DFT results

r2SCAN run on Zn₂SnO₄ (P₄₁₂₂) with 12.5% of the Sn sites occupied by Ta (1.5×10²¹ cm⁻³), periodic array of neutral dopants, at the undoped r2SCAN lattice, no spin-orbit coupling (remark: not checked against measurements) finished: calculated band gap of the undoped host = 2.006 eV
ωB97X-D3(BJ) run on gas-phase silylation Rh(hfac)(CO)2 + SiH2Cl2 → Rh(SiHCl2)(CO)2 + Hhfac, Hhfac: hexafluoroacetylacetone (enol), hfac: hexafluoroacetylacetonate finished: transition-state entropy at 298 K and 1 bar (relative to the separated reactants, singlet path, step 1 of 2) = -174.6 J/(mol K), zero-point contribution to the transition-state enthalpy (relative to the separated reactants, singlet path, step 1 of 2) = 1.0 kJ/mol
r2SCAN run on Ga₂O₃ in the amorphous phase, O atom (bonded to 3 Ga; 2.31 Å from the defect) at an O vacancy (charge +2; the missing O was bonded to 3 Ga; nearest metals Ga at 2.3 Å, Ga at 2.3 Å, Ga at 2.5 Å, Ga at 3.1 Å and Ga at 3.1 Å) (remark: not checked against measurements; a learned potential made the glass; without the cell's charged background, about 0.2 eV higher per unit of positive charge; with the core hole its sign may differ) finished: initial-state O 1s binding-energy shift (relative to its element's mean in the defect-free film) = 0.30 eV, initial-state O 1s binding-energy shift (relative to the same atom without the defect) = 1.03 eV
PBEsol run on Q³ α-cristobalite SiO₂(101) surface (4.9 SiOH nm⁻²), band of the symmetric Mo-Cl stretch of Cl bonded to Mo (one mode per cell) at the reacting site before the step O-MoCl4* + H2S → O-MoCl3(SH)* + HCl (earlier: MoCl5 binds at O-H and loses Cl as HCl), 1.6 nm² cell (remark: not checked against measurements) finished: infrared intensity (per cell, field normal to the surface) = 23 km/mol
rev-vdW-DF2 with HSE06 band edges run on tetragonal PbTiO₃ (space group P4mm), interstitial platinum atom (Ptᵢ), with the pure elements as reservoirs (remark: a lower state may be missing; not checked against measurements) finished: formation energy with Fermi level in mid gap = 2.88 eV, most stable charge with Fermi level in mid gap = 2 e
harmonic transition-state theory on RPBE//rev-vdW-DF2 run on decomposition of chemisorbed or physisorbed SiF₂I₂ to surface-bound SiF₂I and I on Co/Si-terminated CoSi₂(110) (remark: the reactant is unbound in this method, so this means little) finished: log10 of the forward rate constant in s⁻¹ (200 °C) = 10.0, log10 of the forward rate constant in s⁻¹ (300 °C) = 10.4, log10 of the forward rate constant in s⁻¹ (400 °C) = 10.7
rev-vdW-DF2 run on solid Zr(C6H6NO)2(OtBu)2 (C6H6NO has SMILES [O-]Cc1ccccn1), molecular crystal, space group P21/c, 8 formula units per primitive cell, hypothetical packing copied from the Ti analogue finished: mean Zr-O bond length = 2.021 Å, mean Zr-N bond length = 2.410 Å, shortest intermolecular O-H contact = 2.26 Å, shortest intermolecular C-H contact = 2.54 Å, shortest intermolecular H-H contact = 2.04 Å, shortest intermolecular Zr-C contact = 4.26 Å
r²SCAN on PBEsol geometries run on amorphous phase of Ru₄₈Ta₁₂N₄₀, melt-quenched (remark: some light atoms bonded to each other; a learned potential made the glass) finished: density of states at the Fermi level = 0.56 states/(eV atom)
r2SCAN run on additional C atom in a-Ti₄₇N₃₃O₂₀, in one cell, at the highest saddle of the easiest endless path, with nearby atoms N 1.89, Ti 2.02, N 2.04, Ti 2.08, Ti 2.16, Ti 2.22, Ti 2.58 Å away, without zero-point energy (remark: not checked against measurements; an unconverged hop may be higher; for H in metallic glasses such barriers are mostly above the measured ones; a learned potential made the glass) finished: activation energy of permeation (per atom, from diamond) = 3.86 eV
r²SCAN+rVV10 run on lutetium- and tantalum-doped TiO₂ anatase (1 Lu and 1 Ta in place of titanium in 16 formula units), lowest arrangement found, stress-free (remark: this method missed its lab check; the rutile cell can't hold a distortion that may lower it; these methods wrongly put other TiO2 phases below rutile) finished: energy relative to the rutile phase = 5.9 meV per formula unit
r2SCAN run on amorphous oxide of In and Ga in the atomic ratio 2:1, O atom (bonded to 1 In and 2 Ga; 2.86 Å from the defect) at an O vacancy (charge 0; the missing O was bonded to 2 In and 1 Ga; nearest metals In at 1.6 Å, Ga at 1.7 Å, In at 2.6 Å, In at 3.3 Å and In at 3.6 Å) (remark: not checked against measurements; a learned potential made the glass; with the core hole its sign may differ) finished: initial-state O 1s binding-energy shift (relative to its element's mean in the defect-free film) = -0.37 eV, initial-state O 1s binding-energy shift (relative to the same atom without the defect) = 0.01 eV
DD-PBE0 on HSE06 geometries run on hexagonal GaN, manganese–scandium defect pair (Mn_Ga–Sc_Ga), charge 0, spin 2, about Cs symmetry finished: net spin on all the Ga atoms = 0.11 electrons, net spin on all the Mn atoms = 3.73 electrons, net spin on all the N atoms = 0.15 electrons, net spin on all the Sc atoms = 0.01 electrons
HISS run on β-Si₃N₄, germanium–hafnium defect pair (Ge_Si–Hf_Si), net spin 1 μB at charge -1 and 0 μB at charge -2, in a metastable form at charge -1 (remark: it has rearranged away from the named sites; one charge is never the lowest (negative U); one vibration describes it poorly; such values missed their lab check) finished: Huang Rhys factor (charge -1, from the geometry of charge -2) = 66, effective phonon energy (charge -1, along the -1/-2 configuration coordinate) = 23 meV, Huang Rhys factor (charge -2, from the geometry of charge -1) = 71, effective phonon energy (charge -2, along the -1/-2 configuration coordinate) = 18 meV, emission width at 0 K (electron capture at charge -1) = 0.41 eV, emission width at 0 K (hole capture at charge -2) = 0.40 eV
r2SCAN run on MgO (space group Fm-3m), Pt on Mg's site, charge +2, atom: O with 1 Pt at 2.05 Å and 5 Mg at 2.14 to 2.23 Å, 2.0 Å from the defect finished: Bader charge of O (ground state) = -1.38 e, change in the Bader charge of O (from the perfect crystal) = 0.29 e
r²SCAN+rVV10 + harmonic transition-state theory on rescaled rev-vdW-DF2 geometries and vibrations run on N diffusion toward the bulk at the Ru(101̄1) surface, 1.5 N atoms/nm², from its most stable site up to 2.15 Å deep to that 2.15 to 4.3 Å deep (remark: the same calculation in rev-vdW-DF2 missed its lab check) finished: log10 of the rate constant in s⁻¹ (200 °C) = -7.5, log10 of the rate constant in s⁻¹ (300 °C) = -3.9, log10 of the rate constant in s⁻¹ (400 °C) = -1.4
r²SCAN with HSE06 band edges run on trigonal YOF, rhenium dopant on an yttrium site (Re_Y) (remark: spin-orbit coupling matters here, and is left out; less sure for a partly filled d or f shell; the host's gap may be too narrow) finished: transition level above valence band (+3/+2) = 1.76 eV, transition level below conduction band (+3/+2) = 4.88 eV, transition level above valence band (+2/+1) = 3.67 eV, transition level below conduction band (+2/+1) = 2.97 eV, transition level above valence band (+1/-1) = 4.01 eV, transition level below conduction band (+1/-1) = 2.63 eV
HSE06 at r²SCAN's lattice run on monoclinic ZrO₂, scandium–silicon defect pair (Sc_Zr–Si_Zr), charge -1, C1 symmetry, local vibrational mode: the 2nd highest of 3 (remark: its lab check passed, but had no case like this) finished: harmonic wavenumber = 883 cm-1
LAK on r²SCAN geometries run on amorphous oxide of Ga and Zn in the atomic ratio 2:1, O atom (bonded to 1 Ga and 2 Zn; 2.50 Å from the defect) at an O vacancy holding two H (charge 0; as two H on metals; the missing O was bonded to 2 Ga and 2 Zn; nearest metals Ga at 2.2 Å, Ga at 2.4 Å, Zn at 2.5 Å, Zn at 2.6 Å and Ga at 3.6 Å) (remark: such values missed their lab check; a learned potential made the glass) finished: quadrupole coupling C_Q of ¹⁷O = 4.97 MHz
ωB97M-V/SMD//B3LYP-D4 run on second intermediate in the aqueous cleavage of the Si-Si bond of SiHF2-SiH3 (a cluster model of silicon) by water (helped by NH3), 3 further explicit waters, etchant at 1 mol/L, associative path; at this point: with the bond broken and a new group on the center finished: intrinsic atomic orbital charge on the central Si = 1.79 e, intrinsic atomic orbital charge on the leaving Si = -0.30 e, Si-O Wiberg bond order (new bond) = 0.83
RPBE//rev-vdW-DF2 run on surface decomposition of COOH* to CO₂* + H* on the Al termination of Ni₂Al₃(101̄1) finished: activation barrier from the adsorbed reactant = 1.14 eV
PBEsol ΔSCF on r²SCAN+rVV10 geometries run on bixbyite In₂O₃ exposing an adsorbate-free (111) plane, C atom (bonded to 3 H and C) of intact adsorbed acetic acid, coverage 0.56 per nm² (remark: not checked against measurements; at best metastable, as a reacted form is lower) finished: core-level C 1s binding-energy shift (relative to C bonded to 3 H and C in gaseous AcOH) = -2.36 eV
transition-state theory on HSE06-D3(BJ)//r²SCAN+rVV10 run on otherwise clean InN(11-20), reaction OH* → O* + H* (decomposition of an adsorbed fragment; the group's H moves to a surface N atom that is three or more bonds from its site, and its O atom bonds to a surface In atom that is two bonds from its site) at two bonded surface atoms (In-OH and N-H), 1.40 nm² cell (remark: r2SCAN+rVV10 missed its lab check on barriers; the reference surface relaxed to a lower form) finished: log10 of the rate constant of crossing the barrier in s⁻¹ (400 °C) = 6.4, log10 of the rate constant of crossing the barrier in s⁻¹ (550 °C) = 7.5, log10 of the rate constant of crossing the barrier in s⁻¹ (700 °C) = 8.2
PBEsol at r²SCAN's lattice run on HfO₂ (space group Pca2₁), carbon–carbon defect pair (C_O–C_O), charge 0, at a 4-fold site of O, C1 symmetry finished: bond length C-C (at the defect) = 1.379 Å
r2SCAN run on an O vacancy with 2 N in place of 2 O beside it near the interface of amorphous HfO2 on amorphous SiO2, 0.3 Å into the amorphous HfO2 from interface 1 (remark: one site in one model; a metastable level in HSE06; includes a wider rearrangement of the stack; the same calculation in HSE06 missed its lab check) finished: transition level above valence band of amorphous HfO2 (+1/0) = 0.60 eV, transition level above valence band of amorphous HfO2 (0/-1) = 4.30 eV, transition level above valence band of amorphous HfO2 (-1/-2) = 3.32 eV
r²SCAN+rVV10//rev-vdW-DF2 run on elementary step CH₄* → CH₃* + H* on Al₃Sc(111) (Al/Sc termination) precovered with 8.6 CH₃ nm⁻², 1.16 nm² cell (remark: not checked against measurements) finished: reaction energy (each species adsorbed separately) = 0.83 eV
r²SCAN+rVV10 run on orthorhombic (Pca2_1) ZrO₂(111) ferroelectric capacitor with Ru(0001) electrodes at zero bias, 6 cation planes thick, hcp Ru strained to fit the film, abrupt single-domain model, polarization counted from cubic fluorite, with 1/2 F added for each outermost cation at its top interface, polarized away from the top interface, at the interface that the polarization points away from (remark: not checked against measurements) finished: distance from the film's outermost cations to the electrode's first plane = 3.53 Å, buckling of the electrode's first plane = 0.09 Å, Bader charge of the nearer half of the electrode = 3.42 e/nm², mean Bader charge of the film's outermost F = -0.80 e, mean Bader charge of the film's outermost O = -1.19 e, greatest height of the film's F beyond its outermost cations = 1.26 Å
r2SCAN run on Ge solute atom at the Σ3 (112) symmetric tilt grain boundary about [11̄0] in fcc Rh, substituting for Rh 3.6 Å from the boundary plane, one solute atom per 0.71 nm² (remark: this method missed its lab check) finished: segregation energy from a substitutional site in bulk Rh (negative if bound) = -0.03 eV
r2SCAN run on amorphous oxide of In and Zn in the atomic ratio 1:5, O atom (bonded to 1 In and 3 Zn at 1.96 to 2.22 Å), defect-free, quenched sample 6 (remark: such values missed their lab check; a learned potential made the glass) finished: quadrupole coupling C_Q of ¹⁷O = 2.77 MHz, field-gradient asymmetry η = 0.35
r²SCAN+rVV10 run on polar orthorhombic (Pca21) HfO2 with S on 6.25% of the anion sites, stress-free, Hf32O60S4 cell (remark: not checked against measurements) finished: lattice constant a = 5.286 Å, lattice constant b = 5.101 Å, lattice constant c = 5.064 Å
r2SCAN run on amorphous In-Ga-Zn oxide (In:Ga:Zn = 3:2:1), Ga atom (with a share of the trapped electrons; neighbours O at 1.86, 1.93 and 2.14 Å; nearest metal Zn at 2.33 Å; 1.82 Å from the defect) at an O vacancy holding one H (charge -1; as H on metal; the missing O was bonded to 1 In, 1 Ga and 2 Zn; nearest metals Ga at 1.8 Å, Zn at 1.8 Å, In at 2.4 Å, Zn at 2.4 Å and Ga at 2.6 Å) (remark: not checked against measurements; a learned potential made the glass; it may ionize in a larger cell; metals trap two of the electrons, and in HSE06 such forms are almost never as stable as charge +1; without the cell's charged background, about 0.2 eV higher per unit of positive charge; with the core hole its sign may differ) finished: initial-state Ga 1s binding-energy shift (relative to its element's mean in the defect-free film) = -0.18 eV, initial-state Ga 1s binding-energy shift (relative to the same atom without the defect) = -0.52 eV
r2SCAN run on O vacancy with added 2 F near the interface of SiO2 on Si0.75Ge0.25(001) strained to Si, 0.4 Å into the amorphous SiO2 from interface 1 (remark: one site in one model; not checked against measurements) finished: passivation reaction energy (negative if exothermic) exchanging atoms with F2 molecules (Fermi level at mid-gap of Si0.75Ge0.25) = -8.68 eV, passivation reaction energy (negative if exothermic) from 2 HF, releasing H2 (Fermi level at mid-gap of Si0.75Ge0.25) = -3.05 eV
PBE0-D3(BJ)//ωB97X-D3(BJ) run on the gas-phase ion-pair formation e⁻ + BH(iPr)2 → B(iPr)2⁺ + H⁻ + e⁻ (remark: not checked against measurements) finished: thermochemical threshold energy at 0 K = 9.36 eV